TaWSi4 (F222, No. 22) by PBE => average DOS within approximately ±0.4 eV of the Fermi level 0.380 states/eV per atom
A15 trichromium silicide by TPSS => average DOS within approximately ±0.4 eV of the Fermi level 0.676 states/eV per atom
Zr2OsCu (P4/mmm, No. 123), neutral Cu vacancy, 32-atom host supercell by PBE => average DOS within approximately ±0.4 eV of the Fermi level 0.767 states/eV per atom
Nb2WMoS8 (P3m1, No. 156) by TPSS (remark: doubtful) => average DOS within approximately ±0.4 eV of the Fermi level 0.344 states/eV per atom
C49-titanium disilicide by PBEsol => average DOS within approximately ±0.4 eV of the Fermi level 0.283 states/eV per atom
CeNiAs (P63/mmc, No. 194) by PBE (remark: doubtful) => average DOS within approximately ±0.4 eV of the Fermi level 1.638 states/eV per atom, spin polarization near EF 57.24 %
WTi4C5 (R-3m, No. 166), C-site S (site 2 of 3), with 20% sulfur by PBEsol => average DOS within approximately ±0.4 eV of the Fermi level 0.460 states/eV per atom
Li2Ga2SiGe (P-4m2, No. 115) by LDA => average DOS within approximately ±0.4 eV of the Fermi level 0.057 states/eV per atom